Simulation summary

Formula & Space group & System & Functional & Lowest direct bandgap relative to the fundamental bandgap (one-shot GW from r2SCAN) [eV] \\
\hline
Ca$_{2}$Ni$_{3}$O$_{8}$ & C2/m, #12 & start: r²SCAN & G0W0 from r2SCAN & 0.12 \\